Calculated properties

Task: estimate the DD-r²SCAN result for Pd incorporated on the Hf sublattice (PdHf) in m-hafnium(IV) oxide (net spin 0 μB at charge 0 and 1 μB at charge -1) (remark: from an extrapolated curve; such barriers missed their lab check, and real ones can be far lower).
Answer: classical barrier to electron trapping by the defect in charge state 0, from configuration-coordinate curves 1.57 eV